Q: What does r2SCAN+rVV10 give for the etch step (*N)2(*NH)Si(OH) + HF(g) + NH3(g) → (*N)2(*NH)SiF + H2O(g) + NH3(g) (HF replacing OH, with NH3 as the proton's relay) on β-Si3N4(0001) with 6.0 OH and 6.0 NH per nm² (1.50 nm² cell) (remark: this method missed its lab check on barriers; a higher saddle may lie on the way; a lower path may exist; the saddle covers only a later part of the step; the saddle covers only part of the step; the surface is metastable, as it has a lower form)?
A: The E$_a$,rev (from adsorbed products) is 1.36 eV.

Task: estimate the HSE06 result for an N vacancy with added O near the interface of Si2N2O on Si(001) (0.2 Å into the Si from interface 1) (remark: one site in one model; not checked against measurements).
Answer: binding energy with respect to atomic O (positive = exothermic binding), q = 0 → 0 7.73 eV and BE relative to gas-phase atomic O (E$_C$ − E$_F$ = 0 in Si, positive = favorable binding) 7.36 eV

Task: estimate the rev-vdW-DF2 result for Al(CH$_3$)$_3$(ads) → Al(CH$_3$)$_2$(ads) + CH$_3$(ads) on θ-CuAl$_2$(001) (Al-terminated, I precoverage 6.8 nm⁻²) (simulation cell of 1.46 nm² in the surface plane) (remark: this method missed its lab check on clean surfaces' barriers; the surface itself rearranges; the layer rearranges into a higher form than its reference, and a lower one may exist; only an estimate, as no saddle converged).
Answer: forward barrier E$_a$,fwd, referenced to the adsorbed reactant 0.75 eV and reverse barrier height, E$_b$,rev, from products at infinite separation on the surface 0.79 eV

Task: estimate the rev-vdW-DF2 result for dissociation of adsorbed AlH$_3$(N(CH$_3$)$_3$) into adsorbed AlH$_2$(N(CH$_3$)$_3$) and an adsorbed H atom on the Al-terminated (100) surface of NiAl.
Answer: Al-H bond length in the transition state (breaking bond) 2.87 Å, magnitude of the imaginary vibrational wavenumber at the saddle point, slab kept rigid 501 cm⁻¹, net Bader charge of the adsorbate at the transition state -1.42 e and zero-point vibrational energy correction to the forward reaction barrier -0.08 eV

Q: What does G0W0@ωB97X-D3(BJ)//ωB97X-D3(BJ) give for gaseous ZnEt(NMe2) (name: (dimethylamido)(ethyl)zinc)?
A: The binding energy of occupied level 1, counted from the highest, with levels of like energy grouped is 7.8 eV.

Task: estimate the r2SCAN result for Ni$_3$Sn$_4$ (C2/m) (Ni3Sn4-type structure, axes b < c < a, β = 105°, in shear on (001) along [010], other stresses relaxed).
Answer: ΔV/V$_0$ at shear strain γ = 1.4% 0.0 %, ΔV/V$_0$ at shear strain γ = 3.5% 0.1 %, ΔV/V$_0$ at shear strain γ = 7% 0.3 %, ΔV/V$_0$ at shear strain γ = 10.5% 0.7 %, ΔV/V$_0$ at shear strain γ = 14% 1.3 % and ΔV/V$_0$ at shear strain γ = 16.3% 1.7 %

Q: What does HSE06 on r2SCAN geometries give for an O atom (bonded to 1 In and 2 Ga; to 2 Ga without the defect; 3.00 Å from the defect) at an O vacancy holding two H (charge +2; as one H on metal and a hydroxyl; the missing O was bonded to 2 In and 1 Ga; nearest metals Ga at 1.9 Å, In at 2.7 Å, Ga at 3.0 Å, Ga at 3.2 Å and In at 3.4 Å) in amorphous indium gallium oxide with an atomic In:Ga ratio of 1:2 (remark: such values missed their lab check; a learned potential made the glass)?
A: The nuclear quadrupole coupling constant C_Q of ¹⁷O is 4.45 MHz.

Q: What does HSE06 on r2SCAN geometries give for a Zn atom (neighbours O at 1.90 and 1.92 Å; H at 1.75 Å; nearest metal Zn at 2.69 Å; 1.54 Å from the defect) at an O vacancy holding one H (charge 0; as H on metal; the missing O was bonded to 1 Ga and 3 Zn; nearest metals Zn at 1.5 Å, Zn at 1.9 Å, Zn at 2.3 Å, Ga at 2.5 Å and In at 3.6 Å) in amorphous In-Ga-Zn-O (In:Ga:Zn = 1:3:6) (remark: a learned potential made the glass; it may ionize in a larger cell; this form is never the stable one in HSE06)?
A: The l = 0 component of the spin population in the atom's PAW augmentation sphere is 0.059 electrons, the p-orbital spin population in the atom's PAW sphere is 0.062 electrons and the d-orbital spin population in the atom's PAW sphere is 0.009 electrons.

Task: estimate the r2SCAN+rVV10 result for a 1T-HfS$_2$-monolayer-supported In4 cluster (not reacted with the substrate) (remark: this method missed its lab check; a larger cell may hold a lower, longer shape).
Answer: ΔE(upright or heaped − flat-lying) 0.79 eV

Q: What does PBEsol ΔSCF on r2SCAN+rVV10 geometries give for a surface Ta atom (bonded to H and 3 N, and to O of the adsorbate; level with the adsorbate-free surface's top heavy atom; one of 2 alike) beside reacted EtOH (split into C2H5O (on Ta) and H (on Ta)) on bare θ-TaN(0001), ending in Ta (surface coverage 1.12 nm⁻²) (remark: its lab check passed, but had no case like this; the surface is metastable, as it has a lower form; its calibration, in a metal, may not carry over; other products may be lower)?
A: The BE(Ta 4f7/2) relative to the Fermi edge with single-line experimental calibration is 23.00 eV.

Q: What does transition-state theory on rev-vdW-DF2//r2SCAN+rVV10 give for the reaction SiH2Br2(g) → SiH2Br* + Br* (dissociative adsorption) at two bonded surface atoms (bare Ge and bare Ge) on H-covered Ge(110) surface, apart from the reacting sites (1.36 nm² slab cell) (remark: r2SCAN+rVV10 missed its lab check on barriers)?
A: The log10(rate/s⁻¹) per free site from the gas at 1 Torr, 300 °C is -0.1, the log10(rate/s⁻¹) per free site from the gas at 1 Torr, 400 °C is 0.0, the log10(rate/s⁻¹) per free site from the gas at 1 Torr, 500 °C is 0.1, the log10 of the surface reaction rate constant in s⁻¹, starting from the adsorbed state, at 300 °C is 8.7, the log10 of the surface reaction rate constant in s⁻¹, starting from the adsorbed state, at 400 °C is 9.1 and the log10 of the surface reaction rate constant in s⁻¹, starting from the adsorbed state, at 500 °C is 9.5.

Task: estimate the rev-vdW-DF2//r2SCAN+rVV10 result for Si$_2$H$_6$ on bare h-La$_2$O$_3$(0001) (coverage 0.83 per nm², reacted: split into SiH3 (on O) and SiH3 (on La), 1 Si-Si bond opened) (remark: not checked against measurements; other products may be lower).
Answer: reactive adsorption energy E$_{ads}$ vs. gas-phase adsorbate (more negative = stronger binding) -0.76 eV

Q: What does LAK ΔSCF on r2SCAN geometries give for an O atom (bonded to 3 Hf at 2.02 to 2.13 Å; 2.7 Å from the defect's centre; 4.5 Å into the monoclinic HfO2(010) from the electrode's outer plane) at interstitial C (2.1 Å into the monoclinic HfO2(010) from the electrode's outer plane) in a stack of MIM structure with a monoclinic HfO$_2$(010) dielectric and TiN(001) electrodes (remark: atoms' shifts narrowly missed their lab check; one small model of the interface; the stack has a lower, rebuilt form; includes a wider rearrangement of the stack; atoms move off their sites; the shift's zero is unsure by a few tenths of an eV)?
A: The O 1s binding energy shift referenced to the average in defect-free monoclinic HfO$_2$(010) at 3–5.5 Å from the metal is -0.77 eV.

Task: estimate the RPBE at r2SCAN's lattice result for a vacancy of La next to interstitial H in rhombohedral LaAlO3 (R-3c) (charge -2, C2 symmetry).
Answer: hydrogen–oxygen bond distance in the defect center 0.974 Å

Task: estimate the HISS result for O on N's site with added H near the interface of Al2SiO5 on GaN(0001) (4.1 Å deep in GaN, interface 1, Ga-face (0001) GaN/Al$_2$SiO$_5$) (remark: one site in one model; shallow levels aren't counted; its depth differs with its charge).
Answer: stable charge state at the VBM of GaN 2 e and q (E$_F$ at GaN CBM) 0.00 e

Task: estimate the HSE06 on r2SCAN geometries result for P-4m2 GaAlAs$_2$ doped with 1.4×10²¹ cm⁻³ S (6.25% of the As sites) (chemically ordered alloy, periodic neutral impurities, r2SCAN lattice of the undoped host, spin-orbit coupling neglected) (remark: this method missed its lab check).
Answer: conductivity effective mass along c (pristine host, rigid-band model, same electron density) 0.390 m0 and optical effective mass perpendicular to the c axis (undoped host, rigid bands, same electron concentration) 0.341 m0

Q: What does HSE06 on r2SCAN geometries give for a Ga atom (bonded to 4 O; 3.17 Å from the defect) at an O vacancy (charge 0; the missing O was bonded to 3 Ga; nearest metals Ga at 1.4 Å, Ga at 1.6 Å, Ga at 2.8 Å, Ga at 3.2 Å and Ga at 3.4 Å) in amorphous indium gallium oxide with an atomic In:Ga ratio of 1:5 (remark: such values missed their lab check; a learned potential made the glass)?
A: The ⁷¹Ga quadrupolar coupling constant C_Q is -17.6 MHz.

Task: estimate the ωB97M-V/SMD//B3LYP-D4 with 12 explicit outer waters plus a DLPNO-CCSD(T) correction found without them result for the aqueous half-reaction [GeCl(OH)3] + 2 e⁻ ⇌ [GeOCl(OH)]²⁻ + H2O (remark: the method's mean absolute error on like measurements is 0.08 V).
Answer: E⁰ vs. standard hydrogen electrode -0.74 V

Q: What does ωB97X-D3(BJ) give for the product complex of the gas-phase abstraction Co(tmeda)Cl2 + OH → Co(CH3N(CH2)CH2CH2N(CH3)CH3)Cl2 + H2O (triplet; tmeda: tetramethylethylenediamine) (remark: spin-contaminated)?
A: The entropy difference ΔS vs. free reactants (298 K, 1 bar) is -148.9 J/(mol K), the Co···O separation in the additional bonding contact between the reactants is 2.43 Å, the Co-O MBO (additional reactant–reactant bond) is 0.25, the overall charge on the first reactant's atoms by Hirshfeld (stockholder) partitioning is 0.12 e and the excess of spin-up over spin-down electrons on the first reactant's atoms is 1.97.

Task: estimate the HISS result for a missing O atom near the interface of noncrystalline SiO$_2$ with the β-Ga$_2$O$_3$($\bar{2}$01) surface (a-SiO$_2$ side, 3.0 Å from interface 1, site with 2 Si nearest neighbors) (remark: one site in one model; a metastable level in HSE06; the same calculation in HSE06 missed its lab check).
Answer: (+1/0) charge-state transition level above the valence-band edge of β-Ga$_2$O$_3$ 2.19 eV

Q: What does DD-PBE0 on HSE06 geometries give for the Zr–N complex ($\mathrm{Zr_{Al}}$–$\mathrm{N_{O}}$) in α-aluminium oxide (R$\bar{3}$c) (charge +1, spin 1/2, about C1 symmetry, nucleus: O with 3 Al at 1.85 to 2.01 Å and 1 Zr at 1.97 Å, 4.07 Å from the atom with the most spin)?
A: The ¹⁷O isotropic hyperfine coupling constant is -4.97 MHz, the ¹⁷O dipolar hyperfine coupling T (A∥ = a$_{iso}$ + 2T) is -2.73 MHz, the nuclear quadrupole coupling constant of ¹⁷O is 2.38 MHz and the ∫(ρ↑ − ρ↓) dV over the atom's Voronoi cell is 0.014 electrons.

Task: estimate the r2SCAN ΔSCF on r2SCAN+rVV10 geometries result for a C atom (in C7H11HfN; bonded to H, 2 C and Hf; one of 5 alike) of the adsorbed product of the step O-H* + O-Hf(C5H5)(NMe2)2* → (O)2Hf(C5H5)(NMe2)* + HNMe2 (earlier: HfCp(NMe2)3 binds at O-H and loses NMe2 as HNMe2) on hydroxylated (001) surface of monoclinic HfO$_2$ with 7.6 bridging OH groups per nm² (surface coverage 0.95 nm⁻²) (remark: not checked against measurements; the product may have lower forms).
Answer: C 1s binding energy shift relative to C bonded to H, 2 C and Hf in gas-phase HfCp(NMe2)3 -0.14 eV, initial-state part of the C 1s shift (relative to C bonded to H, 2 C and Hf in gaseous HfCp(NMe2)3) 0.72 eV and core-hole screening contribution to the C 1s shift relative to C bonded to H, 2 C and Hf in gaseous (C5H5)Hf(NMe2)3 -0.86 eV

Task: estimate the r2SCAN result for an O atom (bonded to 3 In and 1 Ga; 3.77 Å from the defect) at an O vacancy holding two H (charge 0; as two H on metals; the missing O was bonded to 3 In; nearest metals In at 1.9 Å, In at 2.1 Å, In at 2.3 Å, In at 3.1 Å and Ga at 3.4 Å) in amorphous In-Ga-Zn-O (In:Ga:Zn = 2:1:1) (remark: not checked against measurements; a learned potential made the glass; with the core hole its sign may differ).
Answer: initial-state ΔBE(O 1s) vs. the O mean in the defect-free film 0.39 eV and initial-state oxygen 1s core-electron binding energy minus that of the same atom without the defect -0.08 eV

Task: estimate the HSE06 result for (V_O + H) near the interface of amorphous SiO$_2$ with overlying orthorhombic Hf$_{0.5}$Zr$_{0.5}$O$_2$(100) (1.8 Å from interface 1, on the orthorhombic Hf$_{0.5}$Zr$_{0.5}$O$_2$ side) (remark: one site in one model; the defect moves or rebonds away from this site; the passivant doesn't stay bonded at the defect; includes a wider rearrangement of the stack; its depth differs with its charge; not checked against measurements).
Answer: binding energy with respect to atomic H (positive = exothermic binding), q = +2 → +2 0.30 eV

Q: What does RPBE//r2SCAN+rVV10 give for the removal of one surface atom as Ti(g) on rearranged bare C54-TiSi$_2$(001) carrying 5.1 adsorbed O per nm² (lateral cell area of 1.57 nm²) (remark: not checked against measurements; a rebuilt layer, which a real surface needn't reach; an upper bound)?
A: The ΔE$_{removal}$ at the most favorable site found, with any ligands drawn from the surface is 6.44 eV.

Q: What does rev-vdW-DF2 give for the band of the antisymmetric C-H stretch of CH3 bonded to Si (4 modes per cell) at the reacting site after the step SiMe3* → SiMe2* + Me* (earlier: SiMe3(NMe2) dissociates at its bond to NMe2) on Ir(111) with no preadsorbed species (lateral cell size 1.0 nm²) (remark: not checked against measurements; the product may have lower forms)?
A: The out-of-plane IR intensity per cell is 8.8 km/mol.

Task: estimate the rev-vdW-DF2//r2SCAN+rVV10 result for the etch step *RuO2Cl + *Cl → RuO2Cl2(g) (the Ru is an adatom, and takes Cl from the terrace) on (10$\bar{1}$0) surface of ruthenium carrying 6.5 Cl per nm² on the terrace (lateral cell area of 0.92 nm²) (remark: not checked against measurements; its electronic state is in doubt; r2SCAN+rVV10's magnetism here may be an artefact).
Answer: reaction energy with the separated products as the final state 5.51 eV, E(adsorbed product, lowest form found) − E(reactant state) 0.06 eV and E$_{des}$ (from the most stable adsorbed form found) 5.45 eV

Q: What does r2SCAN on r2SCAN+rVV10 geometries give for an N atom (bonded to H, N and C) of intact adsorbed benzotriazole on bare monoclinic ZrO2(-111) (coverage 0.75 per nm²)?
A: The Q$_{Bader}$ of N (ground state) is -0.82 e, the Bader charge on N in the core-hole state, including the charge of the hole is -0.94 e and the adsorbate's uptake of Bader electrons in response to core ionisation (overstates the charge transfer) is 0.16.

Task: estimate the r2SCAN result for a Ge-centred dangling bond with Si₂Ge back-bonds near the SiO$_2$/Si$_{0.5}$Ge$_{0.5}$(001) interface with Si$_{0.5}$Ge$_{0.5}$ at its own relaxed lattice constant (0.5 Å into the Si0.5Ge0.5 from interface 2, total charge 0, reaction: Ge-H + HCl → Ge-Cl + H2) (remark: one path at one site in one model; not checked against measurements).
Answer: saddle-point energy measured from the neutral passivated site and a gas-phase HCl molecule at infinite separation 1.60 eV, FS energy vs. lone neutral passivated center and HCl(g) 0.49 eV and reaction energy from isolated reactants to isolated products -0.17 eV

Q: What does rev-vdW-DF2//r2SCAN+rVV10 give for the reaction Y(CH3)3* → Y(CH3)3(g) at the added Y atom (originally bonded to 6 F) on YF$_3$(010) with an extra YF$_3$ formula unit (lateral cell area of 1.66 nm²) (remark: not checked against measurements)?
A: The energy required for desorption of the etch product is 2.22 eV.

Task: estimate the optB88-vdW//rev-vdW-DF2 result for the reaction Co(Me-amd)2(g) + 2 HCHO(g) → Co(s) + 2 C2H2(g) + 4 HCN(g) + 2 CO(g) + 7 H2(g) (Me-amd: N,N'-dimethylacetamidinate) (remark: this method missed its lab check, putting depositions too far uphill).
Answer: reaction energy from total electronic energies 11.62 eV, reaction free energy at 200 °C with each gas at 1 bar 1.94 eV, reaction free energy at 300 °C with each gas at 1 bar 0.31 eV and reaction free energy at 400 °C with each gas at 1 bar -1.33 eV

Q: What does RPBE//r2SCAN+rVV10 give for the etch reaction LaF3(s) + 3 H2O(g) → La(OH)3(g) + 3 HF(g) of bulk LaF3 (P-3c1) (remark: only r2SCAN+rVV10 has a lab check's verdict)?
A: The overall reaction energy, normalised to the number of atoms removed is 4.61 eV.